Simulation summary

| formula | space group | case | theory | remark | result |
|---|---|---|---|---|---|
| NbKS2 | No. 194 | free holes | HSE06+SOC | - | Seebeck coefficient at 900 K and a carrier concentration of 1e+18 cm⁻³ 586 μV/K; Seebeck coefficient at 900 K and a carrier concentration of 1e+19 cm⁻³ 394 μV/K; Seebeck coefficient at 900 K and a carrier concentration of 1e+20 cm⁻³ 219 μV/K; Seebeck coefficient at 900 K and a carrier concentration of 1e+21 cm⁻³ 108 μV/K |
| TlF | No. 57 | n-type carriers | HSE06+SOC | - | Seebeck coefficient at 900 K and a carrier concentration of 1e+18 cm⁻³ -640 μV/K; Seebeck coefficient at 900 K and a carrier concentration of 1e+19 cm⁻³ -442 μV/K; Seebeck coefficient at 900 K and a carrier concentration of 1e+20 cm⁻³ -249 μV/K; Seebeck coefficient at 900 K and a carrier concentration of 1e+21 cm⁻³ -89 μV/K |
| C2H3CuN4 | No. 14 | free holes | HSE06+SOC | - | Seebeck coefficient at 900 K and a carrier concentration of 1e+18 cm⁻³ 781 μV/K; Seebeck coefficient at 900 K and a carrier concentration of 1e+19 cm⁻³ 582 μV/K; Seebeck coefficient at 900 K and a carrier concentration of 1e+20 cm⁻³ 384 μV/K; Seebeck coefficient at 900 K and a carrier concentration of 1e+21 cm⁻³ 182 μV/K |
| rock-salt GaN | Fm-3m | electrons | HSE06+SOC | - | Seebeck coefficient at 900 K and a carrier concentration of 1e+18 cm⁻³ -556 μV/K; Seebeck coefficient at 900 K and a carrier concentration of 1e+19 cm⁻³ -359 μV/K; Seebeck coefficient at 900 K and a carrier concentration of 1e+20 cm⁻³ -173 μV/K |
| LiSbS2 | No. 15 | free holes | r2SCAN+SOC | The undoped crystal's own electrons and holes change the coefficient by 10 μV/K or more up to 10¹⁸ per cm³ at 600 K and up to 10¹⁹ at 900 K, and the second set's often at heavier doping and lower temperature too. Those values hang on the gap, and on giving electrons and holes the same relaxation time. r2SCAN usually makes a gap too narrow. HSE06 gives these bands a gap of 0.92 eV | Seebeck coefficient at 900 K and a carrier concentration of 1e+18 cm⁻³ 42 μV/K; Seebeck coefficient at 900 K and a carrier concentration of 1e+19 cm⁻³ 276 μV/K; Seebeck coefficient at 900 K and a carrier concentration of 1e+20 cm⁻³ 140 μV/K |
| Sr2NH | No. 166 | n-type carriers | r2SCAN+SOC | - | Seebeck coefficient at 900 K and a carrier concentration of 1e+18 cm⁻³ -712 μV/K; Seebeck coefficient at 900 K and a carrier concentration of 1e+19 cm⁻³ -514 μV/K; Seebeck coefficient at 900 K and a carrier concentration of 1e+20 cm⁻³ -319 μV/K; Seebeck coefficient at 900 K and a carrier concentration of 1e+21 cm⁻³ -148 μV/K |
| Ag3PO4 | Pmn21 | holes | r2SCAN+SOC | The undoped crystal's own electrons and holes change the coefficient by 10 μV/K or more up to 10¹⁹ per cm³ at 600 K and up to 10²⁰ at 900 K, and the second set's often at heavier doping and lower temperature too. Those values, of which some even have their sign reversed, hang on the gap, and on giving electrons and holes the same relaxation time. r2SCAN usually makes a gap too narrow. HSE06 gives these bands a gap of 1.85 eV | Seebeck coefficient at 900 K and a carrier concentration of 1e+18 cm⁻³ -318 μV/K; Seebeck coefficient at 900 K and a carrier concentration of 1e+19 cm⁻³ -131 μV/K; Seebeck coefficient at 900 K and a carrier concentration of 1e+20 cm⁻³ 418 μV/K; Seebeck coefficient at 900 K and a carrier concentration of 1e+21 cm⁻³ 253 μV/K |
| ZnHgTe2 | No. 31 | free holes | HSE06+SOC | - | Seebeck coefficient at 900 K and a carrier concentration of 1e+18 cm⁻³ 474 μV/K; Seebeck coefficient at 900 K and a carrier concentration of 1e+19 cm⁻³ 368 μV/K; Seebeck coefficient at 900 K and a carrier concentration of 1e+20 cm⁻³ 198 μV/K; Seebeck coefficient at 900 K and a carrier concentration of 1e+21 cm⁻³ 74 μV/K |
| Na2Te | No. 225 | free holes | r2SCAN+SOC | - | Seebeck coefficient at 900 K and a carrier concentration of 1e+18 cm⁻³ 787 μV/K; Seebeck coefficient at 900 K and a carrier concentration of 1e+19 cm⁻³ 589 μV/K; Seebeck coefficient at 900 K and a carrier concentration of 1e+20 cm⁻³ 391 μV/K; Seebeck coefficient at 900 K and a carrier concentration of 1e+21 cm⁻³ 202 μV/K |
| SnI2 | No. 12 | n-type carriers | r2SCAN+SOC | - | Seebeck coefficient at 900 K and a carrier concentration of 1e+18 cm⁻³ -631 μV/K; Seebeck coefficient at 900 K and a carrier concentration of 1e+19 cm⁻³ -434 μV/K; Seebeck coefficient at 900 K and a carrier concentration of 1e+20 cm⁻³ -249 μV/K; Seebeck coefficient at 900 K and a carrier concentration of 1e+21 cm⁻³ -88 μV/K |
| GaAg2BSe4 | No. 82 | n-type carriers | HSE06+SOC | - | Seebeck coefficient at 900 K and a carrier concentration of 1e+18 cm⁻³ -392 μV/K; Seebeck coefficient at 900 K and a carrier concentration of 1e+19 cm⁻³ -204 μV/K; Seebeck coefficient at 900 K and a carrier concentration of 1e+20 cm⁻³ -75 μV/K |
| ZrHfO4 | No. 14 | free holes | HSE06+SOC | - | Seebeck coefficient at 900 K and a carrier concentration of 1e+18 cm⁻³ 719 μV/K; Seebeck coefficient at 900 K and a carrier concentration of 1e+19 cm⁻³ 521 μV/K; Seebeck coefficient at 900 K and a carrier concentration of 1e+20 cm⁻³ 324 μV/K; Seebeck coefficient at 900 K and a carrier concentration of 1e+21 cm⁻³ 147 μV/K |
| cobaltite (CoAsS) | - | n-type carriers | r2SCAN+SOC | The undoped crystal's own electrons and holes change the coefficient by 10 μV/K or more up to 10¹⁹ per cm³ at 900 K, and the second set's often at heavier doping and lower temperature too. Those values hang on the gap, and on giving electrons and holes the same relaxation time. r2SCAN usually makes a gap too narrow. HSE06 gives these bands a gap of 1.73 eV | Seebeck coefficient at 900 K and a carrier concentration of 1e+18 cm⁻³ -244 μV/K; Seebeck coefficient at 900 K and a carrier concentration of 1e+19 cm⁻³ -623 μV/K; Seebeck coefficient at 900 K and a carrier concentration of 1e+20 cm⁻³ -445 μV/K; Seebeck coefficient at 900 K and a carrier concentration of 1e+21 cm⁻³ -249 μV/K |
| GaCuCl4 | No. 112 | free holes | r2SCAN+SOC | The holes are so heavy that they may hop rather than move in bands, which the calculation assumes | Seebeck coefficient at 900 K and a carrier concentration of 1e+18 cm⁻³ 885 μV/K; Seebeck coefficient at 900 K and a carrier concentration of 1e+19 cm⁻³ 686 μV/K; Seebeck coefficient at 900 K and a carrier concentration of 1e+20 cm⁻³ 488 μV/K; Seebeck coefficient at 900 K and a carrier concentration of 1e+21 cm⁻³ 290 μV/K |
| Pd2Ni2Ti2ZrAs4 | No. 6 | n-type carriers | HSE06+SOC | - | Seebeck coefficient at 900 K and a carrier concentration of 1e+18 cm⁻³ 1 μV/K; Seebeck coefficient at 900 K and a carrier concentration of 1e+19 cm⁻³ 0 μV/K; Seebeck coefficient at 900 K and a carrier concentration of 1e+20 cm⁻³ -7 μV/K; Seebeck coefficient at 900 K and a carrier concentration of 1e+21 cm⁻³ -49 μV/K |
| AsTeSe | No. 12 | n-type carriers | r2SCAN+SOC | The undoped crystal's own electrons and holes change the coefficient by 10 μV/K or more up to 10¹⁸ per cm³ at 300 K, up to 10¹⁹ at 600 K and up to 10²⁰ at 900 K, and the second set's often at heavier doping and lower temperature too. Those values, of which some even have their sign reversed, hang on the gap, and on giving electrons and holes the same relaxation time. r2SCAN usually makes a gap too narrow. HSE06 gives these bands a gap of 0.43 eV | Seebeck coefficient at 900 K and a carrier concentration of 1e+18 cm⁻³ 66 μV/K; Seebeck coefficient at 900 K and a carrier concentration of 1e+19 cm⁻³ -30 μV/K; Seebeck coefficient at 900 K and a carrier concentration of 1e+20 cm⁻³ -262 μV/K; Seebeck coefficient at 900 K and a carrier concentration of 1e+21 cm⁻³ -131 μV/K |
| Ba2Ag2TeSF2 | P4mm | holes | HSE06+SOC | - | Seebeck coefficient at 900 K and a carrier concentration of 1e+18 cm⁻³ 647 μV/K; Seebeck coefficient at 900 K and a carrier concentration of 1e+19 cm⁻³ 450 μV/K; Seebeck coefficient at 900 K and a carrier concentration of 1e+20 cm⁻³ 259 μV/K; Seebeck coefficient at 900 K and a carrier concentration of 1e+21 cm⁻³ 121 μV/K |
| In2P2O7 | No. 14 | free holes | r2SCAN+SOC | The holes are so heavy that they may hop rather than move in bands, which the calculation assumes | Seebeck coefficient at 900 K and a carrier concentration of 1e+18 cm⁻³ 804 μV/K; Seebeck coefficient at 900 K and a carrier concentration of 1e+19 cm⁻³ 606 μV/K; Seebeck coefficient at 900 K and a carrier concentration of 1e+20 cm⁻³ 407 μV/K; Seebeck coefficient at 900 K and a carrier concentration of 1e+21 cm⁻³ 210 μV/K |
| TiMgTeO6 | No. 163 | free holes | HSE06+SOC | - | Seebeck coefficient at 900 K and a carrier concentration of 1e+18 cm⁻³ 889 μV/K; Seebeck coefficient at 900 K and a carrier concentration of 1e+19 cm⁻³ 691 μV/K; Seebeck coefficient at 900 K and a carrier concentration of 1e+20 cm⁻³ 492 μV/K; Seebeck coefficient at 900 K and a carrier concentration of 1e+21 cm⁻³ 294 μV/K |
| CaSr2O3 | No. 164 | free holes | HSE06+SOC | - | Seebeck coefficient at 900 K and a carrier concentration of 1e+18 cm⁻³ 850 μV/K; Seebeck coefficient at 900 K and a carrier concentration of 1e+19 cm⁻³ 652 μV/K; Seebeck coefficient at 900 K and a carrier concentration of 1e+20 cm⁻³ 454 μV/K; Seebeck coefficient at 900 K and a carrier concentration of 1e+21 cm⁻³ 263 μV/K |
| SnAu3P7 | No. 11 | free holes | HSE06+SOC | - | Seebeck coefficient at 900 K and a carrier concentration of 1e+18 cm⁻³ -15 μV/K; Seebeck coefficient at 900 K and a carrier concentration of 1e+19 cm⁻³ 256 μV/K; Seebeck coefficient at 900 K and a carrier concentration of 1e+20 cm⁻³ 228 μV/K; Seebeck coefficient at 900 K and a carrier concentration of 1e+21 cm⁻³ 68 μV/K |
| β-Al2SrO4 | No. 173 | free holes | r2SCAN+SOC | - | Seebeck coefficient at 900 K and a carrier concentration of 1e+18 cm⁻³ 800 μV/K; Seebeck coefficient at 900 K and a carrier concentration of 1e+19 cm⁻³ 602 μV/K; Seebeck coefficient at 900 K and a carrier concentration of 1e+20 cm⁻³ 404 μV/K; Seebeck coefficient at 900 K and a carrier concentration of 1e+21 cm⁻³ 209 μV/K |
| InVO8Se2 | No. 6 | free holes | r2SCAN+SOC | - | Seebeck coefficient at 900 K and a carrier concentration of 1e+18 cm⁻³ 764 μV/K; Seebeck coefficient at 900 K and a carrier concentration of 1e+19 cm⁻³ 566 μV/K; Seebeck coefficient at 900 K and a carrier concentration of 1e+20 cm⁻³ 369 μV/K; Seebeck coefficient at 900 K and a carrier concentration of 1e+21 cm⁻³ 182 μV/K |
| BaZn2B2O6 | No. 19 | free holes | r2SCAN+SOC | The holes are so heavy that they may hop rather than move in bands, which the calculation assumes | Seebeck coefficient at 900 K and a carrier concentration of 1e+18 cm⁻³ 866 μV/K; Seebeck coefficient at 900 K and a carrier concentration of 1e+19 cm⁻³ 668 μV/K; Seebeck coefficient at 900 K and a carrier concentration of 1e+20 cm⁻³ 469 μV/K; Seebeck coefficient at 900 K and a carrier concentration of 1e+21 cm⁻³ 268 μV/K |
| MoW3Se4S4 | No. 187 | n-type carriers | HSE06+SOC | - | Seebeck coefficient at 900 K and a carrier concentration of 1e+18 cm⁻³ -577 μV/K; Seebeck coefficient at 900 K and a carrier concentration of 1e+19 cm⁻³ -411 μV/K; Seebeck coefficient at 900 K and a carrier concentration of 1e+20 cm⁻³ -220 μV/K; Seebeck coefficient at 900 K and a carrier concentration of 1e+21 cm⁻³ -93 μV/K |
| PdLaSbO6 | No. 163 | n-type carriers | r2SCAN+SOC | - | Seebeck coefficient at 900 K and a carrier concentration of 1e+18 cm⁻³ -806 μV/K; Seebeck coefficient at 900 K and a carrier concentration of 1e+19 cm⁻³ -607 μV/K; Seebeck coefficient at 900 K and a carrier concentration of 1e+20 cm⁻³ -409 μV/K; Seebeck coefficient at 900 K and a carrier concentration of 1e+21 cm⁻³ -209 μV/K |
| AlBiBaS4 | No. 11 | free holes | HSE06+SOC | - | Seebeck coefficient at 900 K and a carrier concentration of 1e+18 cm⁻³ 780 μV/K; Seebeck coefficient at 900 K and a carrier concentration of 1e+19 cm⁻³ 582 μV/K; Seebeck coefficient at 900 K and a carrier concentration of 1e+20 cm⁻³ 384 μV/K; Seebeck coefficient at 900 K and a carrier concentration of 1e+21 cm⁻³ 190 μV/K |
| HgNd2O4 | No. 12 | free holes | r2SCAN+SOC | - | Seebeck coefficient at 900 K and a carrier concentration of 1e+18 cm⁻³ 833 μV/K; Seebeck coefficient at 900 K and a carrier concentration of 1e+19 cm⁻³ 635 μV/K; Seebeck coefficient at 900 K and a carrier concentration of 1e+20 cm⁻³ 437 μV/K; Seebeck coefficient at 900 K and a carrier concentration of 1e+21 cm⁻³ 238 μV/K |
| YInO3 | Pnma | holes | r2SCAN+SOC | - | Seebeck coefficient at 900 K and a carrier concentration of 1e+18 cm⁻³ 759 μV/K; Seebeck coefficient at 900 K and a carrier concentration of 1e+19 cm⁻³ 561 μV/K; Seebeck coefficient at 900 K and a carrier concentration of 1e+20 cm⁻³ 366 μV/K; Seebeck coefficient at 900 K and a carrier concentration of 1e+21 cm⁻³ 190 μV/K |
| Ga4Cr | No. 229 | free holes | r2SCAN+SOC | The undoped crystal's own electrons and holes change the coefficient by 10 μV/K or more up to 10²¹ per cm³ at 300 K, up to 10²¹ at 600 K and up to 10²¹ at 900 K, and the second set's often at heavier doping and lower temperature too. Those values hang on the overlap, and on giving electrons and holes the same relaxation time. HSE06 gives these bands no gap | Seebeck coefficient at 900 K and a carrier concentration of 1e+18 cm⁻³ 23 μV/K; Seebeck coefficient at 900 K and a carrier concentration of 1e+19 cm⁻³ 24 μV/K; Seebeck coefficient at 900 K and a carrier concentration of 1e+20 cm⁻³ 34 μV/K; Seebeck coefficient at 900 K and a carrier concentration of 1e+21 cm⁻³ 79 μV/K |
| SnIn2Te | No. 122 | n-type carriers | HSE06+SOC | - | Seebeck coefficient at 900 K and a carrier concentration of 1e+18 cm⁻³ -121 μV/K; Seebeck coefficient at 900 K and a carrier concentration of 1e+19 cm⁻³ -104 μV/K |
| Bi2Sr2O5 | No. 11 | n-type carriers | HSE06+SOC | - | Seebeck coefficient at 900 K and a carrier concentration of 1e+18 cm⁻³ -717 μV/K; Seebeck coefficient at 900 K and a carrier concentration of 1e+19 cm⁻³ -519 μV/K; Seebeck coefficient at 900 K and a carrier concentration of 1e+20 cm⁻³ -322 μV/K; Seebeck coefficient at 900 K and a carrier concentration of 1e+21 cm⁻³ -131 μV/K |